* porous methylated silica glass (SiCOH) containing two CH3 groups per three Si (modeled by Si27C18O45H54), reaction Si-CH3 + NH3 → Si-NH2 + CH4 of one molecule with one Si-CH3 bond, a single typical 1.84 Å bond between the attacked Si (bound to 3 O, 1 C) and the leaving C (bound to 3 H, 1 Si, angles to the bond 111°, 111°, 112°): PBE0-D3(BJ) on r2SCAN+rVV10 geometries (remark: not checked against measurements; the glass is a bond-switching model) insertion energy of the intact molecule from the gas phase to a site beside the bond in the empty glass -0.28 eV
* hydrogenated amorphous silicon carbonitride (SiCN:H) with 39% H (modelled as Si36N22C28H54), reaction Si-H + HBr → Si-Br + H2 of one molecule with one Si-H bond, at one 1.47 Å bond picked as typical, with the attacked Si bonded to 1 H and 3 N, and the leaving H to 1 Si: r2SCAN+rVV10 (remark: not checked against measurements; the glass is a bond-switching model) insertion energy of the intact molecule from the gas phase to a site beside the bond in the empty glass -0.52 eV
* hydrogenated amorphous silicon, with 10% H (modelled as H12Si108), reaction Si-Si + H2 → Si-H + H-Si of one molecule with one Si-Si bond, at one 2.37 Å bond picked for a low transition state, with the attacked Si bonded to 4 Si, and the leaving Si to 4 Si at angles of 84°, 121° and 131° to the bond: PBE0-D3(BJ) on r2SCAN+rVV10 geometries (remark: not checked against measurements; a learned potential made the glass; some cells of the glass have a lower form) insertion energy of the intact molecule from the gas phase to a site beside the bond in the empty glass 0.09 eV
* OH-containing amorphous SiO2 (OH/Si molar ratio 1/6, cell composition Si36O75H6), reaction Si-O + HF → Si-F + H-O of one molecule with one Si-O bond, one site chosen for a low-lying TS, d(Si–O) = 1.64 Å, ∠Si–O–Si = 120°, 4 O on the attacked Si, 2 Si on the leaving O: PBE0-D3(BJ) on r2SCAN+rVV10 geometries (remark: not checked against measurements; the glass is a bond-switching model; counted from a lower form of the glass) insertion energy of the intact molecule from the gas phase to a site beside the bond in the empty glass -0.42 eV
* amorphous Si36F8O68 representing fluorosilicate glass (SiOF) with 7 at.% F, reaction Si-O + H2O → Si-OH + H-O of one molecule with one Si-O bond, attack at the Si of one SiO4 unit, 1.62 Å bond taken as typical, leaving O shared by 2 Si with a bridging angle of 150°: r2SCAN+rVV10 (remark: not checked against measurements; the glass is a bond-switching model) insertion energy of the intact molecule from the gas phase to a site beside the bond in the empty glass -0.50 eV
* amorphous SiOCN containing 11 atomic percent hydrogen (modeled as Si40O40N18C10H14), reaction Si-N + H2O → Si-OH + H-N of one molecule with one Si-N bond, for one typical Si–N bond of length 1.76 Å, Si bound to 2 O and 2 N, departing N bound to 3 Si, Si–N–Si angles of 119° and 124° to this bond: r2SCAN on r2SCAN+rVV10 geometries (remark: not checked against measurements; the glass is a bond-switching model; includes a lasting rearrangement of the glass) insertion energy of the intact molecule from the gas phase to a site beside the bond in the empty glass -0.45 eV
* densified glassy SiO2, reaction Si-O + HF → Si-F + H-O of one molecule with one Si-O bond, for one 1.64 Å Si–O bond selected for low product energy, attacked Si coordinated by 4 O, leaving O by 2 Si, Si–O–Si angle 123°: PBE0-D3(BJ) on r2SCAN+rVV10 geometries (remark: not checked against measurements; the glass is a bond-switching model) insertion energy of the intact molecule from the gas phase to a site beside the bond in the empty glass 0.20 eV
* borophosphosilicate glass with a 3:2:14 molar ratio of boron to phosphorus to silicon (model composition Si28B6P4O75), reaction P=O + HF → P(F)-OH of one molecule with one P=O bond, at one 1.46 Å bond picked for a low transition state and for a low product, with the attacked P bonded to 4 O, and the double bond's O to 1 P: rev-vdW-DF2 on r2SCAN+rVV10 geometries (remark: not checked against measurements; the glass is a bond-switching model) insertion energy of the intact molecule from the gas phase to a site beside the bond in the empty glass -0.33 eV